[HSE06 ΔSCF on r2SCAN geometries] amorphous In-Ga-Zn oxide (In:Ga:Zn = 5:1:3), O atom (of a hydroxyl; neighbours Zn at 2.07 Å (which has 4 O), In at 2.19 Å (6 O), In at 2.29 Å (6 O); H at 0.987 Å; 0.99 Å from the defect) at interstitial H (charge -1; as a hydroxyl; nearest metals Zn at 2.4 Å, Zn at 2.4 Å, In at 2.7 Å, In at 2.7 Å and Ga at 2.7 Å) (remark: a learned potential made the glass; it may ionize in a larger cell; metals trap two of the electrons, and in HSE06 such forms are almost never as stable as charge +1; without the cell's charged background, about 0.2 eV higher per unit of positive charge): core-electron binding energy shift ΔCEBE of O 1s from the O mean in the defect-free film = 1.94 eV
[PBEsol on r2SCAN geometries] an extra Cu atom in amorphous ZrSiO4, charge +2, mean over cells (remark: not checked against measurements; a learned potential made the glass): E_m (10 Å, from lowest-energy site) = 1.81 eV
[harmonic transition-state theory on r2SCAN+rVV10//rev-vdW-DF2] splitting of molecularly adsorbed Cl2 into 2 Cl adatoms on the Si-terminated IrSi(011) facet (axes ordered b < a < c) (remark: the same calculation in rev-vdW-DF2 missed its lab check on barriers; no saddle, as the path falls straight to the products; a reactant or product has no intact minimum): log10 of the reverse rate coefficient in s⁻¹ per surface site at 300 °C, for unit coverages of the reacting species = -18.3
[HSEsol] rutile tin(IV) oxide (space group P42/mnm, no. 136), Ti_Sn defect, in its lowest form at each charge (remark: not checked against measurements): (1+/0) defect level above the top of the valence band = 0.18 eV, pressure derivative of the (+1/0) level position above the valence-band maximum = -9 meV/GPa, d[E_C − ε(+1/0)]/dP = 62 meV/GPa
[transition-state theory on optB88-vdW//r2SCAN+rVV10] amorphous SiO2 with 4.1 OH per nm², Mo(CO)6 adsorbed on a full inhibitor layer of methanesulfonic acid (bound by MeSO3H + OH* → CH3SO3* + H2O; 3.4 per nm²), 1.45 nm² cell, gas at 10 Pa (remark: not checked against measurements; one patch of a glass that a learned potential made; the slab has a lower form; with estimated vibrations): log10 of the equilibrium site occupancy (fraction of sites) by the intact molecule at 250 °C, neglecting reactions = -5.8
[vdW-DF2] CO2 on bare NiSi(010), Miller indices referred to the Pnma cell with b as the short axis, coverage 0.89 per nm², intact (remark: the thin slab distorts; the surface is metastable, as it has a lower form): shortest bond from adsorbate O to surface Si = 1.71 angstrom
[r²SCAN] interstitially dissolved C at the [001] symmetric tilt Σ5 (210) boundary in CsCl-type RuAl, most stable site, one solute atom per 1.19 nm²: d_min(C-Ru) at the C solute = 1.90 angstrom, d_min(C-Al) at the C solute = 2.30 angstrom, Q_Bader(C solute) = -1.16 e, volume of the Voronoi polyhedron around the C solute = 9.1 Å3
[r2SCAN+rVV10] a shorted capacitor of polar (Pca21) Hf0.5Zr0.5O2 (001) between W(110) electrodes, 8 cation planes thick, ordered alloy, bcc W strained to fit the film, abrupt single-domain model, polarization counted from cubic fluorite, with 1/2 O removed and 1/2 N added for each outermost cation at its top interface, polarized away from the top interface, planes counted from the interface that the polarization points away from (remark: not checked against measurements): PDOS of cation plane 7 at the Fermi level = 0.0085 per eV per cation, PDOS of cation plane 8 at the Fermi level = 0.22 per eV per cation
[rev-vdW-DF2//r2SCAN+rVV10] amorphous WO3 with 4.1 OH per nm² (a model of tungsten's native oxide), reaction Ru(acac)2(CO)2 → Ru(acac)(CO)2* + acac* (Ru(acac)2(CO)2 = bis(acetylacetonato)dicarbonylruthenium), 1.46 nm² cell (remark: not checked against measurements; one patch of a glass that a learned potential made): ΔE_rxn (separated reactants → adsorbed products) = 0.10 eV
[DD-PBE0 on HSE06 geometries] β-trisilicon tetranitride, Ga_Si defect, charge 0, spin 1/2, about Cs symmetry, nucleus: Ga with 4 N at 1.85 to 1.95 Å, part of the defect, 1.95 Å from the atom with the most spin: e²qQ/h for ⁶⁹Ga = 26.2 MHz, spin density integrated over the atom's Voronoi cell = -0.005 electrons
[r2SCAN+rVV10] NO/a-InGaZnO4 with 6.9 surface OH groups per nm², coverage 0.86 per nm², intact (remark: one small patch, and a learned potential made the glass; the surface is metastable, as it has a lower form): smallest interatomic distance between non-bonded adsorbate N and surface Ga atoms = 2.79 angstrom, largest Δd(N-O) on adsorption = 0.007 angstrom
[HSE] wurtzite Zn0.67Mg0.33O with Na on 4.17% of the cation sites and compensating vacancies on 2.08% of the O sites, stress-free, one quasi-random Zn30Mg16Na2O47 cell, single domain (remark: the same calculation in r2SCAN+rVV10 missed its lab check): piezoelectric coefficient d33 = 14.6 pm/V, piezoelectric coefficient d31 = -6.3 pm/V, piezoelectric coefficient d15 = -9.1 pm/V, d33,f of a substrate-clamped film along the c axis = 7.98 pm/V
[RPBE] a single Cu adatom on Cu(111) with Zr in a quarter of its top layer (remark: the same calculation in r2SCAN+rVV10 missed its lab check on metal adatoms; the added element's arrangement is assumed): atomic adsorption energy with respect to the isolated atom (negative means binding) = -2.660 eV
[r2SCAN+rVV10] silicon-doped Hf0.5Zr0.5O2, monoclinic P21/c polymorph, 6.25% cation-site doping, clamped to the polar phase's (001) plane at -3% biaxial strain, in its own lowest orientation, one quasi-random Hf15Zr15Si2O64 cell (remark: the monoclinic phase is strongly distorted): effective coordination number of oxygen = 3.0, mean bond distance of O to its bonded neighbours = 2.062 angstrom
[harmonic transition-state theory on RPBE//rev-vdW-DF2] NH3* → NH2* + H* on Rh(111) already carrying 7.9 × 10¹⁴ NH/cm², 1.01 nm² cell (remark: the layer rearranges into a higher form than its reference, and a lower one may exist): log10 of the forward rate coefficient in s⁻¹ at 200 °C = -5.9, log10 of the forward rate coefficient in s⁻¹ at 300 °C = -3.0, log10 of the forward rate coefficient in s⁻¹ at 400 °C = -0.9, log10 of the reverse rate coefficient in s⁻¹ per surface site at 300 °C, for unit coverages of the reacting species = 12.2, log10 of the reactive sticking coefficient at 300 °C, neglecting site blocking by the layer = -17.2
[DD-PBE0 on HSE06 geometries] elemental silicon-I, Ti_i defect, charge +1, spin 3/2, about Td symmetry, nucleus: Si with 4 Si at 2.33 to 2.36 Å, 4.8 Å from the atom with the most spin, mean of 4 alike (remark: the isotropic part lacks core polarization): ²⁹Si a_iso = -8.88 MHz, anisotropic part b of the silicon-29 hyperfine interaction (where A∥ = a + 2b) = -0.34 MHz
[r2SCAN+rVV10] polar orthorhombic (Pca21) ZrO2 with Ca on 3.12% of the cation sites and Ta on 6.25% of the cation sites, stress-free, one quasi-random Zr29Ta2CaO64 cell, single domain, axis 1 the long one and 3 along the polarization as counted from fluorite (remark: not checked against measurements): piezoelectric coefficient d33 = -2.6 pm/V, piezoelectric coefficient d31 = -2.8 pm/V, piezoelectric coefficient d32 = -3.0 pm/V, piezoelectric coefficient d15 = -2.7 pm/V, piezoelectric coefficient d24 = 8.8 pm/V, d33,f of a substrate-clamped film along the c axis = -4.41 pm/V
[scalar-relativistic r2SCAN] an isolated pair of neutral P and Sr atoms, lowest electronic state found, positive if the Sr end is positive: electric dipole moment μ(r = 0.2 Å) = 0.69 D, electric dipole moment μ(r = 0.25 Å) = -1.23 D, electric dipole moment μ(r = 0.3 Å) = -0.25 D, electric dipole moment μ(r = 0.35 Å) = 0.05 D, electric dipole moment μ(r = 0.4 Å) = 0.49 D, electric dipole moment μ(r = 0.45 Å) = 0.60 D
[r²SCAN] Ga-substituted ZnO (P63mc, Zn-site dopant fraction 2.78%, dopant concentration 1.2×10²¹ cm⁻³), periodic array of neutral dopants, at the undoped r2SCAN lattice, no spin-orbit coupling (remark: the same calculation in HSE06 missed its lab check): ε_F − ε_v = 2.385 eV, upward shift of the absorption onset energy = 1.290 eV, optical effective mass of electrons m*_opt = 0.470 m_e, bare plasma frequency ω_p = 1.86 eV
[ωB97M-V//ωB97X-D3(BJ)] gaseous Ru(Me-amd)2⁺, cation of: bis(N,N'-dimethylacetamidinato)ruthenium (remark: a ground state's spin is unsure): spin multiplicity of the ground state = 2
[r²SCAN] HfSiO4 (space group I41/amd), Zr on Hf's site: nearest-neighbour Zr–O distance, charge state -1 = 2.19 angstrom, off-center displacement of Zr (charge state -1) = 0.00 angstrom
[transition-state theory on r2SCAN-D4//PBE0-D3(BJ)] the gas-phase reaction PtCp2 + H2O → PtCp(OH) + CpH (remark: not checked against measurements; the saddle lies below the separated products; the barrier from the reactants' complex may be much higher): log10 of the pseudo-first-order rate constant in s⁻¹ at 100 Pa of co-reactant and 200 °C = -2.7, log10 of the pseudo-first-order rate constant in s⁻¹ at 100 Pa of co-reactant and 300 °C = -0.8, log10 of the pseudo-first-order rate constant in s⁻¹ at 100 Pa of co-reactant and 400 °C = -0.3
[DD-r2SCAN] cubic diamond (carbon), (O_C–Al_C) defect complex, in its lowest form at each charge: P_min (q = 0), lowest principal value of the elastic dipole tensor P_ij (P > 0 for expansion) = 20.4 eV, intermediate eigenvalue of the elastic dipole tensor in charge state 0 (positive for lattice expansion) = 29.8 eV, P_1 in the 0 charge state (elastic dipole principal values ordered P_1 ≥ P_2 ≥ P_3, positive for dilatation of the crystal) = 52.3 eV
[transition-state theory on HSE06-D3(BJ)//r2SCAN+rVV10] a-Al2O3 (7.2 OH/nm²), bis(ethylcyclopentadienyl)ruthenium adsorbed on a full inhibitor layer of acetic acid (bound by AcOH + OH* → C2H3O2* + H2O; 5.4 per nm²), 1.11 nm² cell, gas at 10 Pa (remark: not checked against measurements; crowded by its periodic images; one patch of a glass that a learned potential made; the reference layer relaxed to a lower form; the slab has a lower form; with estimated vibrations): log10 of the equilibrium site occupancy (fraction of sites) by the intact molecule at 250 °C, neglecting reactions = -7.0